bare GaN(10-10), ordered monolayer of the carboxylic acid C13H10O2 (R-COOH → RCOO* + H*, R = biphenyl-4-yl, H* on a surface anion), 4.06 molecules per nm², 2 per cell / rev-vdW-DF2 / mean molecule–substrate bond count 1.5 per molecule / bond length ⟨r(O_mol–Ga_surf)⟩ 1.95 Å
clean Ru(0001), ordered monolayer of the phosphonic acid C6H2F5O3P (R-PO(OH)2 → RPO3H* + ½ H2, R = pentafluorophenyl), surface density 3.97 molecules per nm², 2 in each cell / rev-vdW-DF2 / mean molecule–substrate bond count 3 per molecule / bond length ⟨r(O_mol–Ru_surf)⟩ 2.24 Å
bare tetragonal SrTiO3(001), SrO-ended, ordered monolayer of the phosphonic acid C6H7O3P (R-PO(OH)2 → RPO3H* + H*, R = phenyl, H* on a surface anion), 3.3 molecules per nm², 1 per cell / rev-vdW-DF2 (remark: protons moved, so the layer isn't quite the equation's product) / mean molecule–substrate bond count 5 per molecule / bond length ⟨r(O_mol–Sr_surf)⟩ 2.61 Å
adsorbate-free θ-phase TaN(0001) with Ta as the top layer, ordered monolayer of the amine C6H7N (R-NH2 → RNH2*, R = phenyl), surface density 3.36 molecules per nm², 1 in each cell / rev-vdW-DF2 (remark: a ring has leant over, and binds through its carbons) / mean molecule–substrate bond count 9 per molecule / bond length ⟨r(C_mol–Ta_surf)⟩ 2.37 Å
bare W(110), ordered monolayer of the carboxylic acid C19H38O2 (R-COOH → RCOO* + ½ H2, R = octadecyl), 4.72 molecules per nm², 1 per cell / rev-vdW-DF2 (remark: a carboxylate has bent over, and binds through its carbon too) / mean molecule–substrate bond count 6 per molecule / bond length ⟨r(C_mol–W_surf)⟩ 2.46 Å
clean monoclinic HfO$_{2}$(001), ordered monolayer of the thiol C7H8S (R-SH → RS* + H*, R = benzyl, H* on a surface anion), surface density 2.53 molecules per nm², 2 in each cell / rev-vdW-DF2 (remark: includes a rearrangement of the surface) / mean molecule–substrate bond count 1 per molecule / bond length ⟨r(S_mol–Hf_surf)⟩ 2.50 Å